First-principles data

LaAlY2Ag4 in P4/mmm, No. 123, m/n superlattice, m = 1, n = 1
functional: DFT-r2SCAN
mean atomic volume: 22.6 A^3/atom

TaVMo2Mn2Ge2 in P-4m2, No. 115, m/n superlattice, m = 1, n = 1
functional: TM
remark: doubtful
DOS near EF (about ±0.4 eV): 0.639 states/eV per atom
near-EF spin polarization: -59.69 %
largest local spin magnetic moment μ_spin: 1.786 μ_B

Gd2B3C2 in Cmmm, No. 65
functional: DFT-HSE06
DOS near EF (about ±0.4 eV): 0.206 states/eV per atom
near-EF spin polarization: 6.40 %
largest local spin magnetic moment μ_spin: 6.995 μ_B

CoCuNiSi3 in R3m, No. 160
functional: PET-OMat-S (machine-learned potential)
incompressibility: 150 GPa

NbW3 in Immm, No. 71
functional: r2SCAN+rVV10+SOC
DOS near EF (about ±0.4 eV): 0.383 states/eV per atom

AuAlSn in P42/mmc, No. 131, m/n superlattice, m = 1, n = 1
functional: DFT-PBEsol
mean atomic volume: 21.5 A^3/atom

Cs3RbK2Bi2 in P3m1, No. 156
functional: OFR2
remark: doubtful: it includes the strain energy of another functional's geometry
formation energy: -0.43 eV per atom

IrPb2 in Fm-3m, No. 225
functional: rSCAN
DOS near EF (about ±0.4 eV): 0.413 states/eV per atom

LaPtGe2 in Cmcm, No. 63
functional: HSEsol
mean atomic volume: 20.5 A^3/atom

La2PdPtGa2N2 in P-4m2, 1 + 1 superlattice
functional: DFT-r2SCAN
DOS near EF (about ±0.4 eV): 0.305 states/eV per atom

Ti6SnGeN2 in C2/m, No. 12, m/n superlattice, m = 2, n = 2
functional: DFT-r2SCAN
mean separation ⟨d⟩ between germanium and its 8 closest neighbors: 2.674 angstrom
mean separation ⟨d⟩ between tin and its 8 closest neighbors: 2.820 angstrom

Hf2Ta2WRu in P4/mmm, No. 123, m/n superlattice, m = 1, n = 1
functional: DFT-PBEsol
DOS near EF (about ±0.4 eV): 0.918 states/eV per atom

CsBrCl2 in R-3m, No. 166
functional: DFT-r2SCAN
formation energy: -1.31 eV per atom

CuGeAsTe in R3m, No. 160
functional: PET-OMat-S (machine-learned potential)
incompressibility: 56 GPa

BaPbTi2S6 in P4/mmm, No. 123, m/n superlattice, m = 2, n = 2
functional: DFT-r2SCAN
mean atomic volume: 22.0 A^3/atom

LiTlBr2Cl2 in Cm, No. 8, m/n superlattice, m = 1, n = 1
functional: DFT (LDA)
Hill shear modulus: 11.65 GPa
Young's modulus (Voigt–Reuss–Hill average): 30.01 GPa
Γ-point frequency of the computational cell's topmost phonon branch: 305.0 cm⁻¹
VRH Poisson's ratio: 0.288